formula & symmetry & method & remark & formation energy [eV atom⁻¹] \\
\hline
Sn$_{2}$Re$_{2}$SeTe$_{7}$ & P3m1 & PET-OMat-S (machine-learned potential) & doubtful: it includes the strain energy of another functional's geometry & 0.13 \\